DFT results

Formula	Space group	Functional	DOS at the Fermi level [per eV per atom]
Ru3Sn2S2	R-3m	r2SCAN	0.37
Sc2CuAs	P2_1/m	r2SCAN	0.76
ZrCu2Zn	Fm-3m	r2SCAN	0.31
La3RhIn3Pb2	P-62m	r2SCAN	0.45
MgRuB4	Pbam	r2SCAN	0.29
MgNiSn4	I4/mcm	r2SCAN	0.36
SrPtAsO6	P312	r2SCAN	0.35
LaCu3Al2	Cmcm	r2SCAN	0.43
YScPd14	P4/mmm	r2SCAN	0.82
SrMgAu2	Pnma	r2SCAN	0.43
Fr3Ru2O8	R-3m	r2SCAN	0.74
YbCuBi	P6_3mc	r2SCAN	0.18
CaRuRhSi2	I-4m2	r2SCAN	0.47
ScZr2TaO	P4/mmm	r2SCAN	0.59
La2Ir4Ga3Sn	P-4m2	r2SCAN	0.51
Y5As4Te	C2/m	r²SCAN+rVV10	0.20